- normal C–C bond with one extra Cl close to the SiO2/4H-SiC interface on the polar faces (model 4), 1.1 Å deep in 4H-SiC, interface 1, Si-face (0001) 4H-SiC/SiO2: HSE (remark: one site in one model; a metastable level; the passivant doesn't stay bonded at the defect; the defect moves or rebonds away from this site; its depth differs with its charge; this method missed its lab check) thermodynamic transition level ε(0/-1) relative to the 4H-SiC valence band maximum 1.27 eV